Relaxed structures from a DFT study of interstitial N in Ta2O5 (C2/c)

They can include metastable forms and reference structures, such as a clean host or a free molecule. Learned potentials proposed many of the starting structures, and made any amorphous part.

A periodic cell (NO50Ta20, charge +5), relaxed in r2SCAN with forces of up to 0.49 eV/Å left:
71
Lattice="6.4114 -7.3006 0.0282 -7.7548 -2.4335 5.341 -5.068 -7.3006 -5.3974" pbc="T T T"
Ta -0.536 -13.398 -4.258
O -5.271 -6.847 -4.123
Ta -3.733 -10.759 -3.937
Ta -3.498 -6.214 -3.715
O -1.811 -14.871 -3.353
O -1.799 -10.072 -3.359
O 2.066 -11.903 -2.883
O -4.335 -9.307 -2.877
O -7.135 -10.091 -2.593
O -0.992 -12.562 -2.546
O -0.826 -7.544 -2.535
Ta -2.925 -13.445 -2.395
O -3.372 -11.649 -2.046
O 3.096 -9.357 -2.037
O -3.304 -6.928 -1.968
Ta -7.774 -8.711 -1.467
Ta -1.468 -10.802 -1.426
O -6.099 -7.784 -1.36
Ta -1.372 -6.082 -1.371
Ta 2.115 -10.952 -1.305
O 0.326 -10.263 -1.328
Ta -4.372 -8.536 -1.156
O 0.337 -5.269 -1.24
Ta 2.035 -6.058 -1.021
O -5.95 -12.729 -0.875
O -2.44 -14.349 -0.76
O -8.821 -11.781 -0.72
O -2.464 -9.334 -0.675
O -2.478 -4.541 -0.733
O 3.976 -6.928 -0.595
O 1.43 -7.646 -0.164
O -4.993 -5.163 -0.219
O 1.476 -2.693 -0.204
O -5.167 -14.629 -0.129
N -5.182 -13.371 -0.122
O -4.995 -10.03 -0.145
O -1.693 -11.946 0.055
O -1.438 -2.178 0.108
O -7.87 -14.236 0.193
O -7.795 -9.471 0.182
O -1.425 -7.012 0.205
O -4.357 -12.719 0.62
O -10.359 -10.018 0.571
O -3.95 -2.828 0.625
O -3.953 -7.638 0.704
O 2.328 -5.284 0.908
Ta -8.516 -10.985 1.234
Ta -8.443 -6.17 1.172
Ta -2.1 -3.707 1.163
O -0.418 -9.374 1.286
Ta -2.13 -8.485 1.307
O -6.729 -6.834 1.336
O -0.342 -4.371 1.344
O -6.766 -11.648 1.448
Ta 1.325 -8.72 1.392
Ta -4.973 -6.039 1.369
Ta -5.11 -10.699 1.61
O -9.543 -7.649 1.932
O -3.198 -10.034 2.02
O -3.114 -5.241 2.012
O 0.7 -7.106 2.402
O -5.626 -4.58 2.485
O -5.754 -9.268 2.574
O -8.583 -5.132 2.695
O -2.043 -7.535 2.893
O -4.603 -2.092 3.282
O -4.619 -6.94 3.479
Ta -2.757 -10.969 3.89
Ta -2.96 -6.109 3.885
O -1.015 -10.216 3.978
Ta -5.662 -3.613 4.066

A periodic cell (NO50Ta20, charge +4, atomic moments summing to 0.8 μB), relaxed in r2SCAN with forces of up to 0.43 eV/Å left:
71
Lattice="6.4114 -7.3006 0.0282 -7.7548 -2.4335 5.341 -5.068 -7.3006 -5.3974" pbc="T T T"
O -5.392 -6.847 -4.055
Ta -0.822 -13.518 -4.043
Ta -3.553 -10.894 -4.01
Ta -3.555 -6.435 -3.79
O -1.756 -10.086 -3.369
O -1.804 -14.971 -3.337
O 1.771 -11.825 -3.231
O -4.248 -9.403 -2.909
O -7.183 -10.002 -2.588
O -0.854 -7.526 -2.581
O -0.806 -12.475 -2.52
O -3.287 -11.794 -2.048
O 3.137 -9.418 -2.007
O -3.372 -6.917 -1.963
O -6.082 -12.657 -1.386
Ta -1.404 -10.938 -1.414
Ta -7.869 -8.541 -1.434
O -6.101 -7.822 -1.358
Ta -1.372 -6.026 -1.417
Ta -4.239 -13.235 -1.293
O 0.369 -10.232 -1.344
O 0.374 -5.329 -1.321
Ta -4.358 -8.609 -1.232
Ta 2.17 -6.027 -1.236
Ta 2.143 -10.817 -1.048
O -2.622 -14.338 -0.667
O -8.846 -11.866 -0.72
O -2.469 -9.403 -0.692
O 4.038 -6.872 -0.656
O -2.455 -4.485 -0.715
O -4.955 -5.19 -0.281
O -5.013 -10.08 -0.198
O 1.454 -2.728 -0.222
O 1.502 -7.495 -0.075
O -5.297 -14.71 0.063
O -1.482 -11.946 0.126
O -7.862 -9.501 0.127
O -1.45 -7 0.148
O -1.439 -2.098 0.134
O -7.463 -14.15 0.39
O -10.372 -10.126 0.555
O -3.996 -2.762 0.63
O -3.974 -12.506 0.664
O -3.974 -7.679 0.655
O 2.644 -5.126 0.668
N -6.228 -14.033 0.84
Ta -8.459 -11.006 1.229
Ta -2.12 -8.506 1.22
Ta -8.593 -6.106 1.236
Ta -1.971 -3.598 1.206
O -0.359 -9.259 1.287
O -6.811 -6.855 1.25
Ta -5.067 -6.158 1.304
O -0.26 -4.362 1.346
O -6.714 -11.658 1.404
Ta -4.945 -10.926 1.468
Ta 1.345 -8.471 1.487
O -3.065 -5.188 1.94
O -3.124 -10.077 1.999
O -9.698 -7.642 1.99
O -5.609 -4.62 2.399
O -5.618 -9.432 2.538
O 0.708 -7.043 2.613
O -8.529 -5.144 2.799
O -2.11 -7.602 2.855
O -4.593 -6.919 3.31
O -4.624 -2.118 3.311
Ta -2.777 -5.951 3.661
Ta -2.716 -10.873 3.895
O -0.952 -10.225 3.988
Ta -5.608 -3.698 3.986

A periodic cell (NO50Ta20, charge +1), relaxed in r2SCAN with forces of up to 0.37 eV/Å left:
71
Lattice="6.4114 -7.3006 0.0282 -7.7548 -2.4335 5.341 -5.068 -7.3006 -5.3974" pbc="T T T"
N 1.101 -13.873 -4.095
Ta -0.932 -13.369 -4.13
Ta -3.672 -10.929 -3.961
Ta -3.258 -5.951 -3.969
O -5.86 -7.629 -3.8
O -1.772 -10.077 -3.396
O -1.948 -14.93 -3.316
O 2.129 -11.949 -2.842
O -4.261 -9.465 -2.811
O -7.19 -9.961 -2.604
O -0.769 -7.554 -2.558
O -0.78 -12.476 -2.536
O -3.256 -11.813 -2.033
O 3.138 -9.418 -2.021
O -3.249 -6.94 -2.025
Ta -1.428 -10.864 -1.492
Ta -7.87 -8.48 -1.469
O 0.36 -10.224 -1.407
O -6.071 -7.789 -1.37
Ta -1.391 -6.088 -1.361
Ta -4.306 -13.328 -1.327
O -6.081 -12.638 -1.349
Ta 2.125 -10.952 -1.267
Ta 2.118 -6.078 -1.286
O 0.358 -5.343 -1.315
Ta -4.274 -8.463 -1.249
O -2.448 -14.221 -0.687
O -8.889 -11.791 -0.728
O -2.429 -9.365 -0.694
O 3.947 -6.957 -0.66
O -2.444 -4.536 -0.706
O -4.924 -14.863 -0.195
O -4.951 -9.988 -0.171
O -4.959 -5.138 -0.18
O 1.431 -7.573 -0.146
O 1.422 -2.681 -0.134
O -7.928 -14.284 0.118
O -1.373 -11.817 0.115
O -7.865 -9.452 0.103
O -1.464 -2.173 0.108
O -1.398 -7.033 0.199
O -10.361 -10.072 0.637
O -3.971 -2.783 0.641
O -3.924 -12.501 0.657
O -3.933 -7.634 0.666
O 2.421 -5.199 0.699
Ta -8.422 -5.98 1.149
Ta -8.496 -10.965 1.208
Ta -2.137 -3.658 1.247
O -6.741 -11.691 1.289
Ta -2.107 -8.54 1.294
O -6.713 -6.807 1.285
O -0.357 -4.363 1.348
Ta -4.966 -10.981 1.379
O -0.358 -9.278 1.378
Ta 1.417 -8.532 1.425
Ta -4.949 -6.083 1.41
O -3.147 -10.073 1.99
O -9.379 -7.578 2
O -3.136 -5.198 1.992
O -5.656 -9.485 2.504
O 0.683 -7.025 2.541
O -5.659 -4.591 2.517
O -2.125 -7.564 2.85
O -8.472 -5.09 2.769
O -4.632 -6.956 3.341
O -4.643 -2.086 3.365
Ta -2.787 -10.941 3.901
Ta -2.795 -6.051 3.954
O -1.035 -10.196 4.095
Ta -5.657 -3.618 4.08

A periodic cell (NO50Ta20, charge +2, atomic moments summing to 0.8 μB), relaxed in r2SCAN with forces of up to 0.48 eV/Å left:
71
Lattice="6.4114 -7.3006 0.0282 -7.7548 -2.4335 5.341 -5.068 -7.3006 -5.3974" pbc="T T T"
Ta -0.838 -13.505 -4.069
Ta -3.594 -10.906 -3.994
O -5.444 -6.926 -3.977
Ta -3.71 -6.165 -3.78
O -1.789 -10.05 -3.366
O -1.793 -14.946 -3.33
O -4.306 -9.464 -2.854
O -0.739 -12.382 -2.608
O 2.155 -11.987 -2.563
O -7.174 -9.991 -2.548
O -0.774 -7.529 -2.532
O -3.258 -11.79 -2.066
O 3.135 -9.365 -1.984
O -3.307 -6.984 -2.013
Ta -4.224 -13.258 -1.367
O -6.071 -12.644 -1.404
Ta -1.388 -10.894 -1.435
Ta -7.854 -8.525 -1.431
Ta -1.411 -6.019 -1.418
O 0.349 -10.168 -1.293
O -6.097 -7.785 -1.334
O 0.359 -5.331 -1.313
Ta -4.338 -8.55 -1.244
Ta 2.135 -6.056 -1.245
Ta 2.129 -10.873 -1.133
O -2.58 -14.29 -0.701
O -8.85 -11.844 -0.699
O -2.472 -9.393 -0.705
O 3.999 -6.902 -0.661
O -2.419 -4.479 -0.638
O -5.227 -14.956 -0.41
O -4.989 -10.042 -0.161
O 1.43 -2.67 -0.163
O 1.493 -7.529 -0.104
O -5.003 -5.084 -0.083
O -7.425 -14.421 0.036
O -1.497 -11.934 0.087
O -7.859 -9.454 0.145
O -1.455 -7.018 0.121
O -1.409 -2.09 0.134
N -6.174 -14.472 0.453
O -4.032 -12.569 0.646
O -10.393 -10.038 0.635
O -3.978 -7.643 0.664
O 2.606 -5.133 0.665
O -3.925 -2.738 0.721
Ta -8.545 -10.931 1.25
Ta -2.142 -8.515 1.224
Ta -8.59 -6.104 1.214
Ta -2.019 -3.565 1.209
O -6.776 -11.679 1.345
O -0.361 -9.252 1.313
O -6.81 -6.832 1.294
O -0.289 -4.36 1.345
Ta -5.012 -10.985 1.438
Ta 1.378 -8.54 1.449
Ta -5.063 -6.129 1.406
O -3.145 -10.073 1.981
O -9.604 -7.639 1.959
O -3.086 -5.164 1.959
O -5.64 -9.447 2.525
O 0.781 -6.992 2.511
O -5.619 -4.619 2.553
O -2.11 -7.542 2.783
O -8.541 -5.125 2.773
O -4.637 -2.067 3.343
O -4.575 -6.934 3.364
Ta -2.787 -5.907 3.692
Ta -2.771 -10.89 3.88
O -1.004 -10.197 3.983
Ta -5.651 -3.598 4.091

A periodic cell (NO50Ta20, charge +2, atomic moments summing to 0.8 μB), relaxed in r2SCAN with forces of up to 0.59 eV/Å left:
71
Lattice="6.4114 -7.3006 0.0282 -7.7548 -2.4335 5.341 -5.068 -7.3006 -5.3974" pbc="T T T"
Ta -0.755 -13.404 -4.144
O -5.358 -6.8 -4.074
Ta -3.559 -10.933 -4.026
Ta -3.545 -6.394 -3.762
O -1.792 -14.925 -3.373
O -1.767 -10.091 -3.409
O 2.073 -11.852 -2.894
O -4.253 -9.443 -2.88
O -0.729 -12.418 -2.591
O -7.158 -10.007 -2.572
O -0.912 -7.541 -2.583
O -3.243 -11.812 -2.055
O 3.154 -9.467 -2.024
O -3.362 -6.937 -1.953
Ta -7.844 -8.51 -1.487
Ta -1.369 -10.943 -1.432
O -6.069 -7.816 -1.367
Ta -1.362 -6.046 -1.395
Ta -4.217 -13.24 -1.273
O -6.046 -12.659 -1.321
O 0.4 -10.212 -1.347
Ta 2.175 -6.083 -1.269
O 0.385 -5.359 -1.336
Ta -4.346 -8.645 -1.211
Ta 2.144 -10.871 -1.014
O -8.867 -11.815 -0.76
O -2.564 -14.317 -0.676
O -2.442 -9.435 -0.695
O 3.977 -6.988 -0.676
O -2.431 -4.519 -0.682
O -5 -10.102 -0.173
O -4.922 -5.206 -0.245
O 1.461 -2.718 -0.215
O 1.452 -7.553 -0.127
O -7.877 -14.35 0.055
O -1.319 -11.977 0.077
O -7.9 -9.438 0.095
O -1.426 -7.056 0.139
O -1.43 -2.189 0.129
O -5.151 -14.496 0.35
O -10.405 -10.082 0.529
O -3.741 -12.392 0.589
O -3.941 -7.709 0.651
O 2.489 -5.214 0.684
O -3.958 -2.761 0.678
Ta -8.539 -10.958 1.184
Ta -2.091 -8.571 1.246
Ta -8.484 -6.139 1.22
N -5.695 -13.621 1.285
O -0.315 -9.266 1.332
O -6.713 -6.865 1.281
Ta -2.012 -3.694 1.271
O -6.798 -11.489 1.404
Ta -4.945 -6.166 1.369
O -0.27 -4.397 1.377
Ta -4.943 -11.05 1.462
Ta 1.41 -8.455 1.476
O -3.12 -10.105 2.001
O -9.577 -7.65 1.993
O -3.102 -5.216 1.958
O -5.64 -4.612 2.393
O -5.569 -9.485 2.517
O 0.722 -7.059 2.646
O -2.089 -7.57 2.799
O -8.48 -5.161 2.777
O -4.609 -6.951 3.305
O -4.612 -2.112 3.311
Ta -2.725 -10.949 3.922
Ta -2.753 -6.066 3.891
O -0.975 -10.232 3.998
Ta -5.613 -3.683 3.963

A periodic cell (NO120Ta48, charge +5), relaxed in r2SCAN with forces of up to 0.14 eV/Å left:
169
Lattice="-12.8228 0 -0.0563 -3.7247 7.3006 -10.7666 -3.7247 -7.3006 -10.7666" pbc="T T T"
O -17.822 -0.282 -20.936
O -7.734 0.522 -20.242
Ta -18.788 1.08 -19.93
O -10.568 -0.38 -19.522
O -13.058 0.271 -19.033
O -16.027 -0.257 -18.738
O -18.517 0.353 -18.195
O -12.084 -2.111 -18.11
Ta -10.228 -1.165 -17.648
Ta -16.55 1.271 -17.605
O -8.458 -0.49 -17.503
Ta -13.03 1.256 -17.474
O -14.817 1.984 -17.545
Ta -6.708 -1.262 -17.351
O -17.68 -2.085 -16.86
O -11.237 0.355 -16.867
O -17.65 2.774 -16.935
O -13.758 -0.274 -16.415
O -7.395 -2.754 -16.312
O -7.34 2.174 -16.331
O -10.201 -2.09 -15.964
O -16.622 0.295 -16.048
O -10.209 2.717 -16.024
O -6.34 -0.35 -15.47
O -12.731 2.071 -15.502
O -12.857 -2.859 -15.263
Ta -10.7 -3.642 -15.068
Ta -17.306 3.628 -14.958
Ta -17.317 -1.188 -14.936
Ta -10.877 1.236 -14.915
O -15.538 2.912 -14.874
O -9.048 -4.432 -14.756
O -15.555 -1.904 -14.813
Ta -13.836 -1.064 -14.777
O -9.118 0.497 -14.823
Ta -13.765 3.614 -14.772
Ta -7.295 -3.614 -14.686
Ta -7.355 1.236 -14.744
O -11.909 -0.351 -14.166
O -5.512 2.092 -14.159
O -11.91 4.489 -14.189
O -5.49 -2.789 -14.12
O -14.499 -4.692 -13.74
O -14.449 0.391 -13.685
O -14.429 5.123 -13.657
O -8.029 -2.164 -13.618
O -8.023 2.707 -13.614
O -17.249 -5.121 -13.364
O -17.301 4.598 -13.391
O -11.105 -2.83 -13.338
O -17.32 -0.261 -13.35
O -10.902 2.151 -13.32
Ta -13.042 -3.723 -13.214
O -13.495 -1.931 -12.831
O -7.008 0.349 -12.786
O -13.418 2.803 -12.797
O -6.995 5.201 -12.788
O -6.986 -4.541 -12.732
Ta -11.492 -6.311 -12.245
Ta -5.303 -3.76 -12.217
Ta -11.594 -1.066 -12.246
Ta -5.188 1.258 -12.201
O -16.236 1.988 -12.156
Ta -11.577 3.675 -12.23
Ta -5.152 6.066 -12.195
O -9.797 -5.423 -12.136
O -9.796 -0.533 -12.131
O -9.803 4.381 -12.13
Ta -14.456 6.061 -12.074
Ta -8.057 -6.19 -11.991
Ta -7.993 -1.18 -12.031
Ta -14.478 1.307 -12.046
Ta -8.033 3.669 -12.039
O -16.063 -3.005 -11.721
O -12.543 -4.618 -11.568
O -6.143 -2.099 -11.476
O -12.575 0.398 -11.496
O -12.593 5.223 -11.464
O -6.195 2.783 -11.443
O -15.292 -4.893 -10.958
N -15.299 -3.643 -10.96
O -8.658 -2.728 -10.965
O -15.084 -0.239 -10.971
O -8.701 2.167 -10.915
O -15.11 4.603 -10.934
O -8.713 6.952 -10.91
O -11.808 -2.216 -10.756
O -11.524 -7.08 -10.601
O -5.164 -4.607 -10.608
O -5.176 0.285 -10.628
O -11.581 2.734 -10.635
O -5.167 5.126 -10.612
O -14.476 -2.99 -10.227
O -7.65 -5.254 -10.1
O -7.685 -0.353 -10.106
O -14.099 2.107 -10.119
O -7.686 4.507 -10.067
Ta -12.146 -3.742 -9.59
Ta -5.832 -6.142 -9.519
Ta -5.828 -1.226 -9.54
O -10.481 0.491 -9.457
Ta -12.232 1.25 -9.533
Ta -5.847 3.626 -9.497
Ta -12.256 6.015 -9.514
O -10.425 -4.403 -9.449
Ta -8.62 -3.663 -9.386
O -4.059 -1.896 -9.394
Ta -8.705 1.202 -9.351
O -4.072 2.929 -9.393
Ta -15.129 3.634 -9.358
O -10.496 5.31 -9.383
Ta -15.21 -0.956 -9.268
Ta -8.728 6 -9.303
O -13.262 -5.223 -8.859
O -6.833 -2.799 -8.804
O -13.302 -0.328 -8.838
O -13.281 4.517 -8.775
O -6.872 2.084 -8.747
O -2.938 -4.574 -8.264
O -9.363 -2.184 -8.297
O -3.068 0.454 -8.237
O -9.381 2.696 -8.199
O -2.949 5.164 -8.204
O -12.309 -2.701 -8.094
O -5.816 -5.175 -7.948
O -5.828 -0.283 -7.934
O -12.261 2.166 -7.943
O -5.849 4.585 -7.906
O -14.786 -2.044 -7.521
O -8.308 -4.516 -7.437
O -8.355 0.332 -7.408
O -14.778 2.806 -7.4
Ta -6.459 -3.659 -6.857
Ta -12.93 -1.194 -6.889
O -4.707 -2.92 -6.77
O -11.144 -0.522 -6.808
Ta -6.52 1.166 -6.85
Ta -12.932 3.66 -6.821
Ta -2.936 -3.623 -6.668
Ta -9.38 -1.246 -6.716
O -4.769 1.969 -6.676
O -11.155 4.368 -6.714
Ta -9.412 3.626 -6.626
Ta -3.001 1.318 -6.53
O -7.504 -2.112 -6.129
O -13.951 0.341 -6.133
O -7.501 2.804 -6.012
O -10.022 -2.732 -5.587
O -10.006 2.087 -5.556
O -3.623 -0.257 -5.532
O -12.922 -2.196 -5.353
O -6.525 0.252 -5.253
O -12.92 2.68 -5.264
O -9.004 -0.419 -4.752
O -2.59 -2.773 -4.739
O -2.599 2.094 -4.665
Ta -7.141 -1.343 -4.234
Ta -13.581 1.168 -4.171
O -5.369 -1.992 -4.094
O -11.851 0.355 -4.144
Ta -3.605 -1.251 -3.964
Ta -10.096 1.017 -4.044
O -1.788 -0.339 -3.376
O -8.218 2.13 -3.377
O -4.291 0.242 -2.842
O -7.127 -0.382 -2.606
O -9.666 0.306 -2.089
O -12.484 -0.488 -1.409
O -2.452 0.322 -0.681

A periodic cell (NO120Ta48, charge +4, atomic moments summing to 0.8 μB), relaxed in r2SCAN with forces of up to 0.14 eV/Å left:
169
Lattice="-12.8228 0 -0.0563 -3.7247 7.3006 -10.7666 -3.7247 -7.3006 -10.7666" pbc="T T T"
O -17.828 -0.398 -20.958
O -7.768 0.449 -20.199
Ta -18.759 0.875 -19.986
O -10.552 -0.412 -19.524
O -13.051 0.256 -19.055
O -16.055 -0.234 -18.809
O -12.072 -2.104 -18.186
O -18.572 0.376 -18.177
Ta -16.565 1.314 -17.685
Ta -10.227 -1.279 -17.552
O -14.821 1.971 -17.589
O -8.463 -0.537 -17.498
Ta -13.03 1.213 -17.487
Ta -6.734 -1.333 -17.339
O -17.676 2.797 -16.954
O -17.659 -2.082 -16.897
O -11.239 0.315 -16.883
O -13.775 -0.266 -16.399
O -7.324 2.13 -16.417
O -7.389 -2.791 -16.293
O -16.606 0.332 -16.106
O -10.221 2.699 -16.053
O -10.204 -2.199 -15.975
O -12.742 -2.775 -15.499
O -6.325 -0.361 -15.5
O -12.711 2.055 -15.533
Ta -17.25 -1.136 -15.035
Ta -10.976 -3.682 -14.895
O -15.517 -1.921 -14.884
O -9.092 0.488 -14.856
Ta -10.865 1.194 -14.938
O -15.496 2.881 -14.879
Ta -17.224 3.608 -14.942
O -9.184 -4.441 -14.795
Ta -13.75 -1.185 -14.814
Ta -7.33 1.217 -14.785
Ta -13.7 3.602 -14.81
Ta -7.455 -3.76 -14.69
O -5.447 -2.764 -14.168
O -11.895 -0.359 -14.192
O -5.496 2.098 -14.21
O -11.914 4.512 -14.198
O -14.403 0.287 -13.68
O -7.992 2.716 -13.675
O -14.451 5.103 -13.732
O -14.458 -4.643 -13.583
O -7.977 -2.194 -13.625
O -17.302 -0.256 -13.419
O -10.88 2.148 -13.36
O -17.306 4.598 -13.396
O -17.312 -5.166 -13.315
O -10.933 -2.719 -13.328
O -13.421 -2.066 -12.858
O -6.969 -4.506 -12.764
O -6.989 0.342 -12.838
O -13.391 2.783 -12.836
O -6.999 5.236 -12.79
Ta -5.134 -3.498 -12.448
Ta -11.547 3.647 -12.253
Ta -11.582 -6.115 -12.236
O -16.196 -2.914 -12.193
Ta -11.529 -1.156 -12.249
O -9.763 -0.488 -12.154
Ta -5.153 1.238 -12.228
O -16.2 1.95 -12.206
O -9.778 4.369 -12.153
Ta -14.432 6.017 -12.156
Ta -5.144 6.1 -12.206
O -9.807 -5.369 -12.081
Ta -14.35 -3.532 -12.127
Ta -7.985 -1.188 -12.062
Ta -14.425 1.255 -12.103
Ta -8.005 3.649 -12.08
Ta -8.026 -6.033 -11.969
O -12.727 -4.592 -11.466
O -6.152 -2.127 -11.468
O -12.576 0.344 -11.508
O -6.168 2.784 -11.492
O -12.579 5.203 -11.497
O -8.675 -2.709 -10.959
O -15.094 -0.254 -10.999
O -8.675 2.156 -10.961
O -15.089 4.566 -10.986
O -8.625 7.04 -10.898
O -15.432 -4.983 -10.755
O -11.591 -7.062 -10.657
O -11.6 -2.19 -10.702
O -5.171 0.271 -10.668
O -11.562 2.705 -10.667
O -5.171 5.14 -10.636
O -4.776 -4.422 -10.368
O -14.102 -2.764 -10.16
O -7.531 -5.166 -10.109
O -7.665 -0.355 -10.133
O -14.077 2.084 -10.142
O -7.668 4.503 -10.114
N -3.533 -4.298 -9.923
Ta -12.261 -3.645 -9.577
Ta -12.229 1.209 -9.56
Ta -12.201 5.995 -9.569
Ta -5.892 -6.236 -9.457
O -10.481 -4.363 -9.482
Ta -5.831 -1.214 -9.515
O -10.463 0.484 -9.474
Ta -5.822 3.613 -9.529
Ta -8.708 -3.622 -9.367
O -4.044 -1.88 -9.434
Ta -15.09 -1.172 -9.41
Ta -8.688 1.2 -9.383
O -4.047 2.921 -9.429
Ta -15.094 3.618 -9.4
O -10.454 5.298 -9.447
Ta -8.688 5.996 -9.357
O -13.404 -5.211 -8.818
O -6.837 -2.777 -8.789
O -13.254 -0.35 -8.807
O -6.853 2.08 -8.795
O -13.254 4.511 -8.816
O -3.281 -4.515 -8.645
O -9.355 -2.15 -8.279
O -9.37 2.689 -8.259
O -2.936 0.291 -8.217
O -2.922 5.158 -8.233
O -12.268 -2.72 -7.994
O -12.248 2.152 -7.971
O -5.85 -5.189 -7.946
O -5.83 -0.257 -7.949
O -5.839 4.561 -7.941
O -14.776 -2.123 -7.487
O -8.329 -4.52 -7.449
O -8.344 0.341 -7.43
O -14.76 2.788 -7.435
Ta -6.513 -3.642 -6.861
Ta -12.911 -1.184 -6.877
Ta -12.912 3.642 -6.856
O -4.711 -2.941 -6.788
O -11.139 -0.51 -6.769
Ta -6.507 1.243 -6.837
O -11.147 4.371 -6.778
Ta -9.352 -1.191 -6.684
O -4.73 1.945 -6.725
Ta -9.381 3.634 -6.683
Ta -2.955 1.246 -6.64
Ta -2.946 -3.49 -6.451
O -7.512 -2.094 -6.107
O -13.933 0.337 -6.107
O -7.542 2.774 -6.09
O -10.005 -2.733 -5.608
O -3.622 -0.26 -5.517
O -10.052 2.166 -5.536
O -12.957 -2.189 -5.32
O -6.519 0.27 -5.268
O -12.93 2.706 -5.265
O -2.666 -2.763 -4.737
O -9.028 -0.357 -4.742
O -2.615 2.082 -4.669
Ta -7.173 -1.235 -4.17
Ta -13.587 1.197 -4.166
O -11.828 0.468 -4.08
O -5.399 -1.927 -4.047
Ta -10.055 1.169 -3.983
Ta -3.673 -1.121 -3.889
O -1.792 -0.341 -3.369
O -8.231 2.072 -3.378
O -4.318 0.343 -2.824
O -7.181 -0.272 -2.578
O -9.698 0.302 -2.049
O -12.462 -0.515 -1.411
O -2.384 0.414 -0.674

A periodic cell (NO50Ta20, charge +5), relaxed in r2SCAN with forces of up to 0.56 eV/Å left:
71
Lattice="6.4114 -7.3006 0.0282 -7.7548 -2.4335 5.341 -5.068 -7.3006 -5.3974" pbc="T T T"
Ta -0.866 -13.579 -4.03
Ta -3.53 -10.87 -4.025
O -5.391 -6.801 -4.025
Ta -3.517 -6.511 -3.742
O -1.74 -10.087 -3.365
O -1.816 -14.992 -3.301
O 1.761 -11.73 -3.344
O -4.235 -9.37 -2.937
O -0.784 -12.461 -2.553
O -7.169 -10.004 -2.553
O -0.864 -7.519 -2.577
O -3.271 -11.764 -2.07
O 3.133 -9.426 -1.999
O -3.369 -6.941 -1.928
O -6.083 -12.652 -1.409
Ta -1.37 -10.929 -1.422
Ta -7.875 -8.54 -1.403
Ta -1.367 -6.021 -1.397
Ta -4.229 -13.164 -1.309
O 0.4 -10.237 -1.334
O -6.101 -7.833 -1.339
O 0.38 -5.332 -1.316
Ta -4.368 -8.65 -1.221
Ta 2.177 -6.021 -1.228
Ta 2.177 -10.777 -0.935
O -2.652 -14.334 -0.672
O -8.83 -11.867 -0.728
O -2.458 -9.406 -0.694
O -2.442 -4.466 -0.704
O 4.067 -6.856 -0.648
O -4.955 -5.189 -0.295
O 1.461 -2.747 -0.256
O -4.999 -10.127 -0.203
O 1.53 -7.492 -0.056
O -5.41 -14.758 0.009
O -1.515 -11.957 0.109
O -1.428 -2.074 0.145
O -7.867 -9.492 0.158
O -1.439 -6.995 0.16
O -7.447 -13.995 0.388
O -10.37 -10.17 0.564
O -4.027 -12.553 0.658
O -3.984 -7.694 0.651
O 2.666 -5.125 0.669
O -3.978 -2.742 0.71
N -6.297 -14.227 0.803
Ta -8.441 -11.007 1.24
Ta -2.13 -8.506 1.214
O -6.842 -6.87 1.23
Ta -8.616 -6.105 1.222
Ta -1.924 -3.566 1.229
O -0.372 -9.271 1.29
Ta -5.099 -6.179 1.275
O -6.703 -11.673 1.406
O -0.228 -4.357 1.36
Ta -4.948 -10.926 1.499
Ta 1.304 -8.446 1.523
O -3.053 -5.168 1.879
O -3.122 -10.085 2.004
O -9.752 -7.655 1.978
O -5.599 -4.63 2.374
O -5.621 -9.43 2.543
O 0.692 -7.02 2.621
O -8.541 -5.151 2.791
O -2.115 -7.598 2.852
O -4.591 -6.912 3.286
O -4.63 -2.111 3.325
Ta -2.786 -5.915 3.571
Ta -2.691 -10.87 3.887
O -0.934 -10.23 3.991
Ta -5.59 -3.718 3.964
